Calculated properties

Q: What does HSE06 give for VHCl4 in C2/c?
A: The theoretical direct gap Eg^dir is 2.79 eV.

Task: estimate the r2SCAN result for tetragonal Ba2RhO3F in P4/nmm, tetragonal.
Answer: theoretical direct gap Eg^dir 0.73 eV

Q: What does HSE06 give for orthorhombic K3Ga3As4 in Pnna, orthorhombic?
A: The theoretical direct gap Eg^dir is 1.78 eV and the theoretical SOC-corrected band gap is 1.70 eV.

Task: estimate the HSE06 result for cubic ordered Na0.25Li0.75NiF3 in Im-3, cubic.
Answer: theoretical direct gap Eg^dir 6.36 eV